First-principles data

crystal & symmetry & case & observed & theory & result \\
\hline
triclinic Zn$_{16}$TiGe$_{15}$As$_{8}$P$_{24}$ & P1 & (1-10)-oriented surface & - & r²SCAN & surface energy 0.87 J/m² \\
monoclinic SnNa$_{2}$Se$_{3}$ & P2$_{1}$/c & - & SnNa2Se3 (monoclinic): density 3.92 g/cm³ (experimental density) & GGA-PBEsol & calculated density 4.06 g/cm^3; energy relative to competing phases 28 meV atom⁻¹ \\
Sc3TaO7 & Amm2 & - & - & r²SCAN & volume 11.6 Å3/atom \\
orthorhombic Te$_{2}$SeO$_{7}$ & Pmn2$_{1}$ & point defect N$_\text{Se}$ & - & the study of a defect (r2SCAN+rVV10, against HSE06's band edges, with one trapped carrier's self-interaction removed) & defect formation enthalpy at mid-gap E$_{F}$ under the growth conditions most favourable to the defect 2.48 eV \\
BiTa3O9 & P21/m & (10-2) surface & - & r²SCAN & ionization potential (IP) 6.91 eV \\
orthorhombic Hf$_{4}$SiC$_{2}$ & Cmcm & - & - & r²SCAN & E$_{f}$ -0.91 eV/atom \\
tetragonal Al$_{2}$CuLiS$_{4}$ & I-4 & - & - & r²SCAN & lowest formation energy of an A$_{B}$ + B$_{A}$ antisite defect pair -0.01 eV \\
tetragonal Rh$_{2}$MnZr & P4/mmm & - & - & r²SCAN & bulk elastic modulus 179 GPa \\
Ta8Sn & I4/mmm & (301) surface & - & r²SCAN & surface energy 2.35 J/m² \\
rhombohedral NpBi$_{6}$O$_{12}$ & R-3 & - & - & r²SCAN & bulk elastic modulus 58 GPa \\
InV2O5 & Cmcm & (110) surface & - & r²SCAN & surface energy 1.03 J/m² \\
rhombohedral GaPt$_{3}$Sc$_{4}$ & R3m & - & - & r²SCAN & surface energy γ of the lowest-energy face in its most stable termination 1.28 J/m²; WF of the most easily formed facet in its most stable termination 3.63 eV \\
trigonal Ag$_{2}$RbSbS$_{4}$ & P3$_{2}$21 & - & - & r2SCAN+rVV10 & calculated density 4.36 g/cm^3; energy relative to competing phases 7 meV atom⁻¹; energy of cohesion 3.25 eV/atom \\
monoclinic Sn$_{4}$TiZr$_{3}$O$_{12}$ & Pm & (100)-oriented surface & - & r²SCAN & surface energy 0.68 J/m² \\
triclinic Mn$_{5}$Li$_{2}$Si$_{5}$O$_{16}$ & P1 & (110)-oriented surface & - & r2SCAN+U & surface energy 0.96 J/m² \\
monoclinic SnPtSc$_{2}$ & P2$_{1}$/m & - & - & r2SCAN+rVV10 & E$_{f}$ -1.05 eV/atom \\